According to PBE, orthorhombic Ag1 Bi2 Cu2 Ni3 in Pmm2 (under uniaxial strain of -0.8% in the [010] direction) has a longest distance from Cu to its first shell of neighbours of 2.916 Å and a mean transverse strain of 0.340 %. At the PBEsol level, NiCuAl2 in P2/m (-1% biaxial strain in the (001) plane) shows a longest distance from Cu to its first shell of neighbours of 2.709 Å and a strain normal to the (001) plane of 0.633 %. According to PBE, orthorhombic Ag2 Cu1 Sn1 in Pmm2 has a longest distance from Cu to its first shell of neighbours of 3.015 Å. According to PBEsol, orthorhombic Cl1 Cu1 Ga1 P1 in I2₁2₁2₁ ((100) in-plane biaxial strain of +2%) has a longest distance from Cu to its first shell of neighbours of 2.203 Å and a strain normal to the (100) plane of -1.802 %. According to PBEsol, orthorhombic Cd1 Cu1 Ga1 in Pmmm ((001) in-plane biaxial strain of -0.75%) has a longest distance from Cu to its first shell of neighbours of 2.753 Å. At the PBEsol level, orthorhombic Ag3 Cu3 Sn2 in Pmm2 shows a longest distance from Cu to its first shell of neighbours of 3.111 Å. At the PBEsol level, monoclinic Cu5 Ni2 in C2/m ((001) in-plane biaxial strain of +1.2%) shows a longest distance from Cu to its first shell of neighbours of 2.548 Å and a strain normal to the (001) plane of -1.405 %. At the PBEsol level, trigonal Au1 Cu1 Sn2 in P3̄m1 (under uniaxial strain of +3.6% in the [0001] direction) (remark: doubtful) shows a longest distance from Cu to its first shell of neighbours of 2.713 Å and a mean transverse strain of -1.178 %. According to PBEsol, monoclinic Ag1 Au1 Cu2 La4 Se8 in P2 (under uniaxial strain of -3% in the [010] direction) has a longest distance from Cu to its first shell of neighbours of 2.415 Å and a mean transverse strain of 1.094 %. At the LDA level, orthorhombic Cu1 Ga4 Ru1 in Pmmm shows a longest distance from Cu to its first shell of neighbours of 2.534 Å. At the PBEsol level, orthorhombic Cu8 Ni1 Pt3 in Pmmm (under uniaxial strain of -0.75% in the [100] direction) shows a longest distance from Cu to its first shell of neighbours of 2.618 Å and a mean transverse strain of 0.324 %. At the r2SCAN level, monoclinic Au1 Cu2 Sn3 in Cm ((001) in-plane biaxial strain of -1.5%) shows a longest distance from Cu to its first shell of neighbours of 2.939 Å and a strain normal to the (001) plane of 1.642 %. At the PBEsol level, orthorhombic Al4 Co1 Cu1 Ni2 in Pmmm (under uniaxial strain of +2% in the [010] direction) shows a longest distance from Cu to its first shell of neighbours of 2.527 Å and a mean transverse strain of -0.763 %. According to PBEsol, orthorhombic Cu1 Ni2 Sn1 in Ama2 ((001) in-plane biaxial strain of -0.5%) has a longest distance from Cu to its first shell of neighbours of 2.787 Å and a strain normal to the (001) plane of 0.541 %. According to PBE, orthorhombic Ba1 Cu1 F4 in Cmc2₁ has a longest distance from Cu to its first shell of neighbours of 2.150 Å. At the PBEsol level, orthorhombic Al4 Au1 Cu1 in Cccm shows a longest distance from Cu to its first shell of neighbours of 2.653 Å. According to PBEsol, monoclinic ordered CuScS₁.₅Se₀.₅ in C2 (under uniaxial strain of -2% in the [100] direction) has a longest distance from Cu to its first shell of neighbours of 2.442 Å. At the PBEsol level, Cu5NiSn2 in Pm (-0.8% uniaxial strain along [001]) shows a longest distance from Cu to its first shell of neighbours of 2.889 Å and a mean transverse strain of 0.259 %. At the r2SCAN level, IrCu2Al3 in Fmm2 shows a longest distance from Cu to its first shell of neighbours of 2.741 Å. According to PBE, orthorhombic Ag3 Cu2 Ga1 Ni2 in Pmmm has a longest distance from Cu to its first shell of neighbours of 2.785 Å. At the PBE+D3(BJ) level, monoclinic CuC₅N₃H₄S in P2₁ ((001) in-plane biaxial strain of +0.5%) shows a longest distance from Cu to its first shell of neighbours of 1.989 Å and a strain normal to the (001) plane of -0.596 %. At the PBEsol level, CuGaW2O8 in P2 (+0.75% biaxial strain in the (100) plane) shows a longest distance from Cu to its first shell of neighbours of 2.190 Å and a strain normal to the (100) plane of -0.754 %. At the PBEsol level, orthorhombic As2 Cu3 I2 Ta1 in Cmm2 ((010) in-plane biaxial strain of -0.75%) (remark: doubtful) shows a longest distance from Cu to its first shell of neighbours of 3.008 Å. According to PBE, orthorhombic ordered Ba₀.₅Sr₀.₅CuO₂ in Amm2 (under uniaxial strain of +1.6% in the [100] direction) has a longest distance from Cu to its first shell of neighbours of 2.066 Å and a mean transverse strain of -0.363 %. At the r2SCAN level, monoclinic Cu3 Ni3 Sn2 in Pm (under uniaxial strain of +2% in the [100] direction) shows a longest distance from Cu to its first shell of neighbours of 2.920 Å and a mean transverse strain of -0.711 %. At the r2SCAN level, B33 CuZr ((100) in-plane biaxial strain of -1.5%) shows a longest distance from Cu to its first shell of neighbours of 3.301 Å and a strain normal to the (100) plane of 1.997 %. At the PBEsol level, orthorhombic Al1 Cu1 Ru2 in Pmn2₁ ((001) in-plane biaxial strain of +1.5%) shows a longest distance from Cu to its first shell of neighbours of 2.715 Å and a strain normal to the (001) plane of -1.427 %. According to PBE, orthorhombic Co1 Cu3 Ni2 in Pmmm (under uniaxial strain of -3% in the [010] direction) has a longest distance from Cu to its first shell of neighbours of 2.652 Å and a mean transverse strain of 1.295 %. At the PBEsol level, AgCuAs2S2 in Pmc21 (+1.6% uniaxial strain along [100]) shows a longest distance from Cu to its first shell of neighbours of 2.412 Å and a mean transverse strain of -0.555 %. At the PBEsol level, orthorhombic Al1 Cu1 Mo1 Ni1 in Pmmm shows a longest distance from Cu to its first shell of neighbours of 2.650 Å. At the PBEsol level, orthorhombic Cu3 Rh1 in Cmme (under an applied pressure of 4 GPa) shows a longest distance from Cu to its first shell of neighbours of 3.072 Å and a change in volume of -2.074 %. According to PBEsol, La-123 (La-123) ((001) in-plane biaxial strain of +3%) has a longest distance from Cu to its first shell of neighbours of 2.073 Å and a strain normal to the (001) plane of -2.345 %.